Computed values

Crystal, Symmetry, Case, Method, Remark, Result
o-HfO2, Pca2_1, "chromium dopant on a hafnium site, using elemental reference phases for the atomic chemical potentials", HSE06, a hybrid suits this metal reservoir poorly; not checked against measurements, formation energy in the -2 charge state with the Fermi level at the valence band maximum 12.23 eV
cubic BAs, F-43m, "hafnium dopant on a boron site, dopant-favourable growth limit, (Δμ_Hf, Δμ_B) = (-2.72, -0.24) eV with respect to the elements", r2SCAN with HSE06 band edges, not checked against measurements, formation energy in the +1 charge state with the Fermi level at the valence band maximum 5.48 eV; formation energy in the -1 charge state with the Fermi level at the valence band maximum 8.43 eV; formation energy in the -2 charge state with the Fermi level at the valence band maximum 10.67 eV